Calculated properties

1. monoclinic hafnium oxide, point defect Hg_Hf, -1 charge state, S = 1/2, symmetry close to C1: PBEsol on HSE06 geometries net unpaired spin on all hafnium atoms combined 0.00 electrons, net unpaired spin on all mercury atoms combined 0.20 electrons, net unpaired spin on all oxygen atoms combined 0.80 electrons
2. ordered Hf0.5Zr0.5O2 (No. 7), La_Hf–La_Zr, polar orthorhombic polymorph, (001) planes occupied alternately by hafnium and zirconium, defect with net charge -1, electron spin 1/2 and symmetry close to C1: r2SCAN on HSE06 geometries (remark: this charge is never the stable one; the defect's images may have set the spin's place) net unpaired spin on all hafnium atoms combined -0.02 electrons, net unpaired spin on all lanthanum atoms combined 0.01 electrons, net unpaired spin on all oxygen atoms combined 1.03 electrons, net unpaired spin on all zirconium atoms combined -0.01 electrons